Calculated properties

Q: What does PBEsol on r2SCAN geometries give for W monovacancy in a-W2C (sample mean, one value per site) (remark: not checked against measurements; a learned potential made the glass; sites were chosen for an easy hop of the host's atom)?
A: The barrier for a neighbouring W atom to hop in is 0.78 eV.

Task: estimate the r2SCAN+rVV10 result for a (001) SrO/BaO superlattice in the rock-salt structure (alternating 3 and 1 cation layers, stress-free, space group P4/mmm) (remark: not checked against measurements).
Answer: effective coordination number of Ba 5.9, largest displacement of Ba from its ideal site 0.00 Å and largest displacement of O from its ideal site 0.11 Å

Q: What does RPBE//rev-vdW-DF2 give for the reaction of RhH(PF3)4(g) with 1/4 CH3CH2OH(g) to give Rh(s), 4 PF3(g), 1/2 CH4(g) and 1/4 H2O(g) (remark: this method missed its lab check, putting depositions too far uphill)?
A: The electronic reaction energy is 1.06 eV, the reaction free energy with each gas at 1 bar (200 °C) is -1.72 eV, the reaction free energy with each gas at 1 bar (300 °C) is -2.25 eV and the reaction free energy with each gas at 1 bar (400 °C) is -2.77 eV.

Task: estimate the LAK on r2SCAN geometries result for an In atom (bonded to 5 O; 3.06 Å from the defect) at interstitial H (charge +1; as a hydroxyl; nearest metals In at 2.6 Å, Zn at 2.7 Å, In at 2.8 Å, Ga at 3.0 Å and In at 3.1 Å) in a-InGaZnO4 at a low density of 5.53 g/cm³ (remark: such values missed their lab check, which had only other elements; a learned potential made the glass).
Answer: quadrupole coupling C_Q of ¹¹⁵In -224 MHz

Q: What does r2SCAN+rVV10 give for a N3≡Si• dangling bond near the Si3N4/GaN polar-face interfaces (5.1 Å into the amorphous Si3N4 from interface 2, the N face, (000-1), of GaN against Si3N4, total charge 0, reaction: Si• + HF → Si-F + H) (remark: one path at one site in one model; the start was held apart, and is no minimum; the path dips below its start; not checked against measurements)?
A: The reaction energy (final less initial state) is -0.33 eV.

Q: What does rev-vdW-DF2 on r2SCAN+rVV10 geometries give for the reaction Ti-O + H2O → Ti-OH + H-O of one molecule with one Ti-O bond in TiO2 glass (breaking one 1.92 Å bond, chosen for its low saddle-point energy, between an attacked Ti with 5 O ligands and a leaving O linking 3 Ti at 105° and 114° to the bond) (remark: barely checked against measurements; a learned potential made the glass; other bonds change too; probably about 0.2 eV too low, to judge by coupled cluster on molecules; the search is unsure in glasses with a metal; the attacked bond doesn't fully break)?
A: The transition-state energy (relative to the free gas and the empty glass) is -0.25 eV and the activation barrier (from the molecule's lowest state beside the bond) is 0.61 eV.

Task: estimate the DFT (PBEsol) result for the v_O-Cl_O complex in magnesium oxide MgO (at the energy minimum of the migration path) (remark: a rival form or path lies close; not checked against measurements).
Answer: relaxation volume (charge +3, Fermi level at the valence band top) 23.9 Å³ and relaxation volume (charge +3, Fermi level at the conduction band bottom) 53.2 Å³

Q: What does HSE06 + Boltzmann transport with a constant mean free path give for intermetallic TaPt3 (Pmmn) (structure optimized with r2SCAN, axes chosen so that b > c > a) (remark: the same calculation in r2SCAN missed its lab check; so anisotropic that a polycrystal's value can lie far from the mean)?
A: The ordinary weak-field Hall coefficient at 295 K (negative if electron-like) (field along a) is 4.82 ×10⁻¹⁰ m³/C, the ordinary weak-field Hall coefficient at 295 K (negative if electron-like) (field along b) is -0.203 ×10⁻¹⁰ m³/C, the ordinary weak-field Hall coefficient at 295 K (negative if electron-like) (field along c) is 1.28 ×10⁻¹⁰ m³/C and the ordinary weak-field Hall coefficient at 295 K (negative if electron-like) (averaged over directions) is 1.97 ×10⁻¹⁰ m³/C.

Task: estimate the r2SCAN+rVV10 result for the reaction Si-O + H2O → Si-OH + H-O of one molecule with one Si-O bond in B-doped silica glass with B/Si = 4/15 (simulated as Si30B8O72) (at one 1.63 Å bond picked for a low transition state and for a low product, with the attacked Si bonded to 4 O, and the leaving O to 1 B and 1 Si at an angle of 137° to the bond, with the molecule beside it, before it reacts) (remark: the glass is a bond-switching model).
Answer: distance from the attacked Si to the leaving O 1.64 Å, distance from the attacked Si to the molecule's O 3.34 Å, distance from the molecule's O to the transferred H 0.97 Å and distance from the leaving O to the transferred H 2.02 Å

Q: What does r2SCAN-D4//ωB97X-D3(BJ) give for the reactant complex of the gas-phase reaction CoCp(CO)2 + Si(OH)4 → Co(OSi(OH)3)(CO)2 + CpH (singlet; second reactant: a molecular model of a silanol, in a model with no Si-H; surface modeled: silica) (remark: not checked against measurements)?
A: The enthalpy at 298 K relative to the separated reactants is -30.7 kJ/mol.

Task: estimate the HSE06 hybrid DFT result for the Bi_Zn defect in zinc oxide ZnO (ground-state structure at each charge state q) (remark: not checked against measurements).
Answer: relaxation volume (charge +2, Fermi level at the valence band top) 17.3 Å³, relaxation volume (charge +2, Fermi level at the conduction band bottom) 22.5 Å³, slope of the formation energy with tensile biaxial strain in the (001) plane (charge +2, Fermi level at the valence band top) -217 meV/% and slope of the formation energy with tensile strain under uniaxial stress along [100] (charge +2, Fermi level at the valence band top) -61 meV/%

Q: What does transition-state theory on rev-vdW-DF2//r2SCAN+rVV10 give for the reaction Ru(chd)(CO)3 → Ru(chd)(CO)2* + CO* (Ru(chd)(CO)3 = tricarbonyl(1,3-cyclohexadiene)ruthenium) at a full inhibitor layer of 3-hexyne (bound by hexyne → C6H9* + ½ H2; 3.2 per nm²), less one molecule per cell, on clean Ru(0001) surface (lateral cell area 1.57 nm², under 10 Pa of gas) (remark: not checked against measurements; from a constrained structure, not a true saddle; other bonds change too; the inhibitors move aside, over an unknown barrier; the rate leaves out the wait in a deeper state, so may be far too fast; the top may be a constrained point on the way into the layer; with estimated vibrations)?
A: The log10 of the net rate per site in s⁻¹, ignoring competing reactions (150 °C) is -6.2, the log10 of the net rate per site in s⁻¹, ignoring competing reactions (250 °C) is -5.7 and the log10 of the net rate per site in s⁻¹, ignoring competing reactions (350 °C) is -5.3.

Task: estimate the r2SCAN+rVV10 result for the reaction O-H* + BCl3 → O-BCl2* + HCl on amorphous SiO2 with 4.1 OH/nm² (1.45 nm² surface unit cell) (remark: not checked against measurements; one patch of a glass that a learned potential made; the slab has a lower form).
Answer: reaction energy (from the separated reactants to the adsorbed products) -0.86 eV, reaction energy (from the separated reactants to the separated products) -0.47 eV and desorption energy of the gaseous product 0.40 eV

Q: What does r2SCAN+rVV10 give for h-BN-like GaN with 8.33% In substitution on the cation sublattice, layers constrained to be planar (cell and ions relaxed to zero stress, single Ga44In4N48 SQS cell)?
A: The mean Bader charge of Ga is 1.70 e, the mean Bader charge of In is 1.65 e and the mean Bader charge of N is -1.70 e.

Q: What does r2SCAN+rVV10 give for HCl-covered Si(110):H (one H atop each top-layer Si atom, 0.8 adsorbed HCl per nm²) (surface unit cell of 1.25 nm²) (remark: a rebuilt layer, which a real surface needn't reach)?
A: The mean Bader charge before the modification (surface Si bonded to 1 Cl of the added atoms) is 0.67 e, the mean Bader charge after the modification (surface Si bonded to 1 Cl of the added atoms) is 0.50 e, the mean length of the intact back bonds to Si before the modification (surface Si bonded to 1 Cl of the added atoms) is 2.346 Å and the mean length of the intact back bonds to Si after the modification (surface Si bonded to 1 Cl of the added atoms) is 2.342 Å.

Q: What does DFT-LDA give for wz-Al0.75Sc0.25N with a cation-site Ga concentration of 16.7% ((0001)-oriented film at +1% epitaxial strain, biaxial, one Al28Sc12Ga8N48 special quasirandom structure, uniform switching through the hexagonal layered (h-BN-type) phase)?
A: The spontaneous polarization (half the charge switched along c) is 113.4 μC/cm².